Formula; Space group; System; observed; Functional; Result
dibarium silicide; #62; -; -; r2SCAN+rVV10; "ρ 4.44 g cm⁻³; energy above the lowest-energy combination of other phases -40 meV per atom; cohesion energy 3.56 eV per atom"
GaBa2O3Cl; #129; -; -; r2SCAN+rVV10; "ρ 5.82 g cm⁻³; energy above the lowest-energy combination of other phases 28 meV per atom; cohesion energy 5.22 eV per atom"
Sn2Cs2Se2S3; #15; -; -; r2SCAN+rVV10; "ρ 4.48 g cm⁻³; energy above the lowest-energy combination of other phases 11 meV per atom; cohesion energy 3.49 eV per atom"
Ta2BaKS6; #164; -; -; DFT (PBEsol); "ρ 5.26 g cm⁻³; DOS(EF) 0.09 per eV per atom"
Ir2As; #225; ISPIN = 1; -; DFT (r2SCAN); "ρ 16.24 g cm⁻³; cohesion energy 5.75 eV per atom; DOS(EF) 0.27 per eV per atom"
Li2SiAs2; #9; -; -; DFT (r2SCAN); "ρ 3.32 g cm⁻³; cohesion energy 3.25 eV per atom"
TiLaSrO4; #63; -; -; DFT (r2SCAN); "ρ 5.83 g cm⁻³; DOS(EF) 0.266 per eV per atom"
SrLi2As2; #139; -; -; DFT (PBE); "ρ 4.02 g cm⁻³; energy above the lowest-energy combination of other phases -9 meV per atom; cohesion energy 3.01 eV per atom; DOS(EF) 0.13 per eV per atom"
beta-NaFeO2-type cadmium germanium nitride; -; -; -; DFT (r2SCAN); "ρ 6.72 g cm⁻³; energy above the lowest-energy combination of other phases -10 meV per atom; cohesion energy 3.72 eV per atom"
CoNbB2; #62; -; -; DFT (r2SCAN); "ρ 7.57 g cm⁻³; cohesion energy 6.51 eV per atom; DOS(EF) 0.34 per eV per atom"
TlCaF5; P4/mmm; -; -; optB86b-vdW; "ρ 6.54 g cm⁻³; energy above the lowest-energy combination of other phases 86 meV per atom"
Cu3AgS5; #160; -; -; r2SCAN+rVV10; "ρ 4.50 g cm⁻³; energy above the lowest-energy combination of other phases 150 meV per atom; cohesion energy 3.51 eV per atom; DOS(EF) 0.44 per eV per atom"
Al5CuMn; #36; -; -; DFT (r2SCAN); "ρ 4.09 g cm⁻³; energy above the lowest-energy combination of other phases 96 meV per atom; cohesion energy 3.70 eV per atom; DOS(EF) 0.31 per eV per atom"
IrFeMn6Ge; #31; -; -; DFT (r2SCAN); "ρ 8.80 g cm⁻³; energy above the lowest-energy combination of other phases 70 meV per atom; cohesion energy 4.05 eV per atom; DOS(EF) 0.56 per eV per atom"
Bi2Ca2NaCs; #164; -; -; DFT (r2SCAN); "ρ 4.50 g cm⁻³; energy above the lowest-energy combination of other phases 54 meV per atom; cohesion energy 2.58 eV per atom"
Al2CdNbZr3; #47; -; -; DFT (r2SCAN); "ρ 6.49 g cm⁻³; energy above the lowest-energy combination of other phases 10 meV per atom; cohesion energy 4.90 eV per atom; DOS(EF) 0.45 per eV per atom"
Na2Pd3H8; Cmmm; -; -; DFT (r2SCAN); "ρ 5.28 g cm⁻³; energy above the lowest-energy combination of other phases 26 meV per atom; cohesion energy 2.77 eV per atom; DOS(EF) 0.14 per eV per atom"
Ni5Sc8Si7; #38; -; -; DFT (PBE); "ρ 4.35 g cm⁻³; energy above the lowest-energy combination of other phases 25 meV per atom; cohesion energy 5.27 eV per atom; DOS(EF) 0.49 per eV per atom"
SnMg4K2Sb2; #139; -; -; DFT (PBE); "ρ 3.26 g cm⁻³; energy above the lowest-energy combination of other phases -2 meV per atom; cohesion energy 2.28 eV per atom"
RbBr7; #166; -; -; r2SCAN+rVV10; "ρ 3.78 g cm⁻³; cohesion energy 1.89 eV per atom"
aluminum orthoniobate; #36; -; -; DFT (r2SCAN); "ρ 4.32 g cm⁻³; energy above the lowest-energy combination of other phases 41 meV per atom; cohesion energy 6.61 eV per atom"
Sr2H3; #194; -; -; DFT (r2SCAN); "ρ 3.47 g cm⁻³; energy above the lowest-energy combination of other phases 85 meV per atom; cohesion energy 2.63 eV per atom; DOS(EF) 0.09 per eV per atom"
SnOsK2H6; #225; -; -; DFT (r2SCAN); "ρ 5.12 g cm⁻³; energy above the lowest-energy combination of other phases 254 meV per atom; cohesion energy 2.72 eV per atom"
Ag2O3; Fdd2; no spin; Ag2O3 (Fdd2): density = 7.084 g/cm³; DFT (PBE); "ρ 6.61 g cm⁻³; cohesion energy 2.86 eV per atom"
RbAu; Pm-3m; -; density = 6.78 g/cm³ (CsCl type); DFT (r2SCAN); "ρ 6.82 g cm⁻³; energy above the lowest-energy combination of other phases -19 meV per atom; cohesion energy 2.39 eV per atom"
Na2CaCdSb2; Pmc21; -; -; r2SCAN+rVV10; "ρ 4.45 g cm⁻³; energy above the lowest-energy combination of other phases -43 meV per atom; cohesion energy 2.64 eV per atom"
Mn4Co3O8; #166; -; -; r2SCAN+U; "ρ 5.42 g cm⁻³; energy above the lowest-energy combination of other phases 37 meV per atom"
SrZn2P2; P-3m1; -; -; DFT (r2SCAN); ρ 4.55 g cm⁻³
stannite Cu2CdSnS4; I-42m; -; density = 4.778 g/cm³ (stannite, 300 K, X-ray); r2SCAN+rVV10; "ρ 4.83 g cm⁻³; energy above the lowest-energy combination of other phases 5 meV per atom; cohesion energy 3.70 eV per atom"
PtI3Cl; Pc; -; -; r2SCAN+rVV10; "ρ 6.37 g cm⁻³; cohesion energy 2.62 eV per atom"
Mn2BaLiAs3; #25; -; -; DFT (r2SCAN); "ρ 4.92 g cm⁻³; cohesion energy 3.36 eV per atom; DOS(EF) 0.249 per eV per atom"
ZnMg2S3; #12; -; -; r2SCAN+rVV10; "ρ 3.42 g cm⁻³; energy above the lowest-energy combination of other phases 108 meV per atom; cohesion energy 3.77 eV per atom"